DFT results

compound, space group, system, experiment, functional, remark, result
monoclinic HfO2, P21/c, "interstitial C, net spin 0 μB at charge +4 and 1 μB at charge +3, in a metastable form at charge +3", -, HSE06 hybrid DFT, one charge is never the lowest (negative U), (3+/4+) CTL above the VBM 4.51 eV; (3+/4+) CTL below the CBM 1.21 eV
monoclinic zirconia, -, "interstitial F paired with interstitial H, lowest-energy configuration for each charge state", -, HSE06 hybrid DFT, the pair may not be bound; not checked against measurements, "(2-/0) CTL above the VBM 4.39 eV; pressure coefficient of ε(0/-2) − EV 1 meV/GPa; pressure coefficient of the (0/-2) transition level relative to the conduction band, as depth below the CBM -4 meV/GPa"
4H-silicon carbide, -, "Ta-on-C substitution, lattice site of multiplicity 2 and Wyckoff letter a, bonded to 4 Si, bond lengths averaging 1.89 Å", -, r2SCAN with HSE06 band edges, "spin-orbit coupling matters here, and is left out; less sure for a partly filled d or f shell; an unsure finite-size correction; the host's gap may be too narrow", (2+/3+) CTL above the VBM 0.51 eV; (2+/3+) CTL below the CBM 2.63 eV
I-for-Se substitution in a freestanding 1T-phase PtSe₂ monolayer, -, -, -, HSE06 hybrid DFT, such values missed their lab check, (0/+) CTL above the VBM 0.97 eV; (0/+) CTL below the CBM 1.01 eV; vacuum-referenced (+1/0) charge transition level -5.17 eV; (-/0) CTL above the VBM 1.86 eV; (-/0) CTL below the CBM 0.12 eV; vacuum-referenced (0/-1) charge transition level -4.28 eV
zinc-blende InAs, F-43m, interstitial Na, -, DD-RSH-CAM + a hydrogenic model with r2SCAN's band mass, "a lower state may be missing; spin-orbit coupling matters here, and is left out; this method missed its lab check", (0/+) CTL above the VBM 0.53 eV; (0/+) CTL below the CBM 0.00 eV
2H-tungsten diselenide, "P6₃/mmc, #194", Sb-on-Se substitution, -, HSE06 hybrid DFT, may be too deep; not checked against measurements, (-/0) CTL above the VBM 0.14 eV; (-/0) CTL below the CBM 1.38 eV
zeta-niobium pentoxide, -, interstitial Ru, -, r2SCAN with HSE06 band edges, a lower state may be missing; less sure for a partly filled d or f shell; a charge may not be stable; the host's gap is unsure, (2+/3+) CTL above the VBM 2.15 eV; (2+/3+) CTL below the CBM 1.91 eV
Au-adatom defect on free-standing monolayer GeSe in the puckered phase, -, -, -, rev-vdW-DF2, its spin or shape changed in this method; such values missed their lab check, (0/+) CTL above the VBM 0.12 eV; (0/+) CTL below the CBM 1.07 eV; vacuum-referenced (+1/0) charge transition level -4.59 eV; (-/0) CTL above the VBM 0.44 eV; (-/0) CTL below the CBM 0.75 eV; vacuum-referenced (0/-1) charge transition level -4.27 eV
wurtzite gallium nitride, -, interstitial C, -, DD-RSH-CAM, a lower state may be missing; this method missed its lab check, (2+/4+) CTL above the VBM 0.72 eV; (2+/4+) CTL below the CBM 2.91 eV; (+/2+) CTL above the VBM 2.01 eV; (+/2+) CTL below the CBM 1.62 eV; (0/+) CTL above the VBM 2.78 eV; (0/+) CTL below the CBM 0.86 eV
hexagonal lanthanum oxide, -, vanadium-on-La substitution, -, G0W0 from r2SCAN + r2SCAN relaxation energies, less sure for a partly filled d or f shell; r2SCAN misplaces the host's 4f levels; the host's gap may be too narrow; not converged with the cell's size; not checked against measurements, (+/2+) CTL above the VBM 2.64 eV
zinc-blende aluminum phosphide, -, Ge-on-P substitution, -, HSE06 hybrid DFT, not checked against measurements, (0/+) CTL above the VBM 0.33 eV; (0/+) CTL below the CBM 1.95 eV; (-/0) CTL above the VBM 0.87 eV; (-/0) CTL below the CBM 1.42 eV
Al₇BN₈, "Cm, #8", "Ti-on-B substitution, alloy with ordered site occupancies", -, HSE06 hybrid DFT, less sure for a partly filled d or f shell; the host's gap may be too narrow; this method missed its lab check, (0/+) CTL above the VBM 3.08 eV; (0/+) CTL below the CBM 1.98 eV; (-/0) CTL above the VBM 4.29 eV; (-/0) CTL below the CBM 0.76 eV
rutile titanium dioxide, -, Ru-on-Ti substitution, -, r2SCAN with HSE06 band edges, less sure for a partly filled d or f shell; a charge may not be stable; the host's gap is unsure, (2+/3+) CTL above the VBM 0.73 eV; (2+/3+) CTL below the CBM 2.65 eV; (+/2+) CTL above the VBM 0.77 eV; (+/2+) CTL below the CBM 2.60 eV
ferroelectric lithium niobate, -, Hf-on-Nb substitution, -, r2SCAN with HSE06 band edges + a polaron self-interaction correction, "spin-orbit coupling matters here, and is left out; less sure for a partly filled d or f shell; the host's gap is unsure; this method missed its lab check", (0/3+) CTL above the VBM 1.06 eV; (0/3+) CTL below the CBM 3.97 eV; (-/0) CTL above the VBM 1.08 eV; (-/0) CTL below the CBM 3.95 eV
wurtzite ZnO, P63mc, Li on Zn's site, "ZnO (P63mc): defect level above the valence band 0.85 eV (for Li, acceptor, deeper of two states, EPR), defect level above the valence band 0.86 eV (for Li, acceptor, Li on Zn site, from modelling resistivity above 400 K, temperature-dependent resistivity)", DD-RSH-CAM, a lower state may be missing; the host's gap may be too wide; this method missed its lab check, (0/+) CTL above the VBM 0.76 eV; (0/+) CTL below the CBM 3.18 eV; (-/0) CTL above the VBM 1.38 eV; (-/0) CTL below the CBM 2.56 eV
3R-molybdenum disulfide, "R3m, #160", "Sb-on-S substitution, lattice site of multiplicity 3 and Wyckoff letter a, bonded to 3 Mo, bond lengths averaging 2.40 Å", -, DD-RSH-CAM, may be too deep; this method missed its lab check, (-/0) CTL above the VBM 0.12 eV; (-/0) CTL below the CBM 1.26 eV